## Ru(0001), with a quarter layer of O in hcp hollows (2×2), S atom (in OS; bonded to O, and to 2 Ru of the surface) of reacted SOCl2 (split into OS (on Ru) and 2 × Cl (on Ru)), coverage 0.99 per nm²
PBEsol ΔSCF on r2SCAN+rVV10 geometries results
remark: not checked against measurements; other products may be lower
S 2p3/2 core-level shift relative to S bonded to O and 2 Cl in gas-phase SOCl₂, with the work function of the adsorbate-free surface added: -5.84 eV

## clean Cu(111), S atom (in CH3S; bonded to C, and to 2 Cu of the surface; one of 2 alike) of reacted Me2S2 (split into 2 × CH3S (on Cu)), coverage 1.14 × 10¹⁴ cm⁻²
RPBE ΔSCF on r2SCAN+rVV10 geometries results
remark: not checked against measurements; other products may be lower
core-level S 2p3/2 binding-energy shift (relative to S bonded to C and S in gaseous Me2S2, after adding the adsorbate-free surface's work function): -2.76 eV

## surface-hydroxylated m-HfO₂(1̄11) (2.3 OH_t and 2.3 OH_br per nm²), S atom (bonded to 3 O and C) of intact adsorbed MeSO3H, coverage 0.76 × 10¹⁴ cm⁻²
r2SCAN ΔSCF on r2SCAN+rVV10 geometries results
remark: not checked against measurements; at best metastable, as a reacted form is lower
S 2p3/2 core-level shift relative to S bonded to 3 O and C in gas-phase MeSO3H: 0.26 eV
initial-state part of the S 2p3/2 shift (relative to S bonded to 3 O and C in gaseous MeSO3H): 1.71 eV
final-state (screening) part of the S 2p3/2 shift (relative to S bonded to 3 O and C in gaseous MeSO3H): -1.45 eV

## clean TiN(100) surface, S atom (bonded to H and C, and to Ti of the surface) of intact adsorbed MeSH, coverage 0.86 × 10¹⁴ cm⁻²
PBEsol ΔSCF on r2SCAN+rVV10 geometries results
remark: not checked against measurements
core-level S 2p3/2 binding-energy shift (relative to S bonded to H and C in gaseous MeSH, after adding the adsorbate-free surface's work function): -2.28 eV

## (2×1)-reconstructed Si(100) surface with each dimer atom capped by one H, S atom (bonded to 2 Si of the surface) of adsorbed atomic S, coverage 0.85 × 10¹⁴ cm⁻²
PBEsol ΔSCF on r2SCAN+rVV10 geometries results
remark: not checked against measurements; a bond of the surface opens
S 2p3/2 chemical shift referenced to the sulfur atom bonded to 2 H in the free H₂S molecule: -3.60 eV

## amorphous SiO₂ surface with OH at an areal density of 4.1 nm⁻², S atom (in CH3O3S; bonded to 3 O and C) of the adsorbed product of the step OH* + MeSO3H → O3SMe* + H2O, coverage 0.69 × 10¹⁴ cm⁻²
PBEsol ΔSCF on r2SCAN+rVV10 geometries results
remark: not checked against measurements; one small patch, and a learned potential made the glass; the surface is metastable, as it has a lower form; the product may have lower forms
S 2p3/2 core-level shift relative to S bonded to 3 O and C in gas-phase MeSO3H: -0.04 eV

## bare Rh(111), S atom (bonded to 2 O, and to 2 Rh of the surface) of intact adsorbed SO2, coverage 1.01 per nm²
RPBE ΔSCF on r2SCAN+rVV10 geometries results
remark: not checked against measurements
XPS chemical shift of S 2p3/2 vs. S bonded to 2 O in SO₂(g) (adsorbate-free surface work function added): -4.53 eV

## clean Mo(110), S atom (in CH3OS; bonded to O and C, and to 2 Mo of the surface) of reacted MeSO3H (split into CH3OS (on Mo), O (on Mo) and OH (on Mo)), coverage 0.89 × 10¹⁴ cm⁻²
RPBE ΔSCF on r2SCAN+rVV10 geometries results
remark: not checked against measurements; other products may be lower
core-level S 2p3/2 binding-energy shift (relative to S bonded to 3 O and C in gaseous MeSO3H, after adding the adsorbate-free surface's work function): -5.73 eV

## clean Ta(110), S atom (in C2H5S; bonded to C, and to 4 Ta of the surface) of reacted EtSH (split into C2H5S (on Ta) and H (on Ta)), coverage 0.81 × 10¹⁴ cm⁻²
r2SCAN ΔSCF on r2SCAN+rVV10 geometries results
remark: not checked against measurements; other products may be lower
core-level S 2p3/2 binding-energy shift (relative to S bonded to H and C in gaseous EtSH, after adding the adsorbate-free surface's work function): -1.24 eV
initial-state part of the S 2p3/2 shift (relative to S bonded to H and C in gaseous EtSH, after adding the adsorbate-free surface's work function): 2.26 eV
final-state (screening) part of the S 2p3/2 shift (relative to S bonded to H and C in gaseous EtSH, after adding the adsorbate-free surface's work function): -3.50 eV

## bare GaN(10-10), S atom (in SH; bonded to H, and to Ga of the surface) of reacted H2S (split into SH (on Ga) and H (on N)), coverage 1.01 per nm²
PBEsol ΔSCF on r2SCAN+rVV10 geometries results
remark: not checked against measurements; other products may be lower
S 2p3/2 chemical shift referenced to the sulfur atom bonded to 2 H in the free H₂S molecule: -3.15 eV

## clean surface of InGaZnO₄ in the amorphous phase, S atom (in SH; bonded to H, and to 2 Zn of the surface) of reacted H2S (split into SH (on Zn) and H (on O)), coverage 0.86 × 10¹⁴ cm⁻²
r2SCAN ΔSCF on r2SCAN+rVV10 geometries results
remark: not checked against measurements; one small patch, and a learned potential made the glass; other products may be lower
S 2p3/2 chemical shift referenced to the sulfur atom bonded to 2 H in the free H₂S molecule: -1.57 eV
initial-state S 2p3/2 chemical shift referenced to S bonded to 2 H atoms in the free H₂S molecule: 0.83 eV
S 2p3/2 final-state shift (screening part only) vs. S bonded to 2 H in H₂S(g): -2.40 eV

## amorphous Al2O3 with 7.2 OH per nm², S atom (bonded to H and C, and to Al of the surface) of intact adsorbed EtSH, coverage 0.90 per nm²
r2SCAN ΔSCF on r2SCAN+rVV10 geometries results
remark: not checked against measurements; one small patch, and a learned potential made the glass; the surface is metastable, as it has a lower form
S 2p3/2 core-electron binding energy shift (ΔCEBE) relative to S bonded to H and C in the free ethanethiol molecule: 0.24 eV
initial-state part of the S 2p3/2 shift (relative to S bonded to H and C in gaseous EtSH): 1.35 eV
final-state (screening) part of the S 2p3/2 shift (relative to S bonded to H and C in gaseous EtSH): -1.11 eV

## bare NiAl(110), S atom (bonded to 2 O, and to Ni of the surface) of intact adsorbed SO2, coverage 1.08 per nm²
PBEsol ΔSCF on r2SCAN+rVV10 geometries results
remark: not checked against measurements
XPS chemical shift of S 2p3/2 vs. S bonded to 2 O in SO₂(g) (adsorbate-free surface work function added): -5.22 eV

## NiSi(010) (clean surface, Pnma indexing, b = shortest axis), S atom (bonded to O and 2 Cl, and to Si of the surface) of intact adsorbed SOCl2, coverage 0.89 × 10¹⁴ cm⁻²
r2SCAN ΔSCF on r2SCAN+rVV10 geometries results
remark: not checked against measurements; the thin slab distorts; the surface is metastable, as it has a lower form; at best metastable, as a reacted form is lower
S 2p3/2 core-level shift relative to S bonded to O and 2 Cl in gas-phase SOCl₂, with the work function of the adsorbate-free surface added: -5.64 eV
initial-state part of the S 2p3/2 shift (relative to S bonded to O and 2 Cl in gaseous SOCl2, after adding the adsorbate-free surface's work function): -1.35 eV
final-state (screening) part of the S 2p3/2 shift (relative to S bonded to O and 2 Cl in gaseous SOCl2, after adding the adsorbate-free surface's work function): -4.29 eV

## bare CoSi₂(111) slab whose topmost trilayer is Si–Co–Si, S atom (bonded to O and 2 Cl, and to Co of the surface) of intact adsorbed SOCl2, coverage 0.91 × 10¹⁴ cm⁻²
RPBE ΔSCF on r2SCAN+rVV10 geometries results
remark: not checked against measurements; at best metastable, as a reacted form is lower
S 2p3/2 core-level shift relative to S bonded to O and 2 Cl in gas-phase SOCl₂, with the work function of the adsorbate-free surface added: -3.62 eV

## clean RuAl(110) surface, S atom (in C4H4S; bonded to C, and to 2 Ru and Al of the surface) of reacted thiophene (rearranged), coverage 1.00 × 10¹⁴ cm⁻²
RPBE ΔSCF on r2SCAN+rVV10 geometries results
remark: not checked against measurements; other products may be lower
core-level S 2p3/2 binding-energy shift (relative to S bonded to 2 C in gaseous thiophene, after adding the adsorbate-free surface's work function): -2.71 eV

## clean Ir(111), S atom (in OS; bonded to O, and to 2 Ir of the surface) of reacted SOCl2 (split into OS (on Ir) and 2 × Cl (on Ir)), coverage 0.98 × 10¹⁴ cm⁻²
r2SCAN ΔSCF on r2SCAN+rVV10 geometries results
remark: not checked against measurements; other products may be lower
S 2p3/2 core-level shift relative to S bonded to O and 2 Cl in gas-phase SOCl₂, with the work function of the adsorbate-free surface added: -5.47 eV
initial-state part of the S 2p3/2 shift (relative to S bonded to O and 2 Cl in gaseous SOCl2, after adding the adsorbate-free surface's work function): -1.78 eV
final-state (screening) part of the S 2p3/2 shift (relative to S bonded to O and 2 Cl in gaseous SOCl2, after adding the adsorbate-free surface's work function): -3.69 eV

## bare TiSi₂ (001) substrate (C54 phase), S atom (in SH; bonded to H, and to Si and Ti of the surface) of reacted H2S (split into SH (on Si and Ti) and H (on Si and Ti)), coverage 0.64 × 10¹⁴ cm⁻²
RPBE ΔSCF on r2SCAN+rVV10 geometries results
remark: not checked against measurements; the thin slab distorts; the surface is metastable, as it has a lower form; other products may be lower
XPS chemical shift of S 2p3/2 vs. S bonded to 2 H in H₂S(g) (adsorbate-free surface work function added): -4.03 eV